DFT results

DFT (PBEsol) run on P4 Sn3 (R-3m), neutral P_Sn center (3-fold site), Sn-rich environment, 28 atoms per supercell finished: energy of formation = 0.65 eV